Cd2Rb [Imma], temperature: 100 | self-consistent phonons (a learned potential corrected by r²SCAN, on DFT's structure as the potential relaxed it when warm) | static frequency of the softest supercell mode at 100 K from SCPH with an r2SCAN-corrected MLIP: 22 cm⁻¹ | lowest cell-doubling ω_static (SCPH, 100 K, r2SCAN-corrected MLP): 23 cm⁻¹ | static frequency of the lowest Γ-point optical phonon at 100 K from SCPH with an r2SCAN-corrected potential: 37 cm⁻¹ | σ^A (100 K, SCPH, r²SCAN-corrected ML potential): 0.24 | volume at 100 K from SCPH with an r2SCAN-corrected machine-learned potential: 34.20 A^3/atom | SCPH phonon free energy at 100 K using a machine-learned potential corrected to r2SCAN: -2.8 meV/atom
BaCd2 [Imma], temperature: 100 | self-consistent phonons (a learned potential corrected by r²SCAN, on DFT's structure as the potential relaxed it when warm) | static frequency of the softest supercell mode at 100 K from SCPH with an r2SCAN-corrected MLIP: 18 cm⁻¹ | lowest cell-doubling ω_static (SCPH, 100 K, r2SCAN-corrected MLP): 27 cm⁻¹ | static frequency of the lowest Γ-point optical phonon at 100 K from SCPH with an r2SCAN-corrected potential: 48 cm⁻¹ | σ^A (100 K, SCPH, r²SCAN-corrected ML potential): 0.20 | volume at 100 K from SCPH with an r2SCAN-corrected machine-learned potential: 32.10 A^3/atom | SCPH phonon free energy at 100 K using a machine-learned potential corrected to r2SCAN: 0.6 meV/atom